KSr2Bi (Cmcm), (021) surface | r²SCAN+rVV10 | surface energy 0.41 J/m²
Li3PSe4 (Pmn2_1, No. 31) | r²SCAN+rVV10 | density 3.36 g/cm³ | energy above competing phases 27 meV/atom | cohesive energy 3.28 eV/atom
SnMoO4 (Cmmm, No. 65) | r²SCAN | volume 11.8 Å³ per atom
TbTeF (R3m, No. 160) | r²SCAN | formation energy -2.74 eV per atom
half-Heusler ScRhTe | r²SCANh | calculated band gap 1.23 eV
Nb6AuIn (F4_132, No. 210) | r²SCAN | magnetic moment 0.00 μB per atom
Hg3Te2I2(211) (I2_13, No. 199) | r²SCAN+rVV10 | surface energy 0.32 J/m²
Tl4SrTe3 (I4/mcm, No. 140) | HSE06 | calculated least direct gap 1.16 eV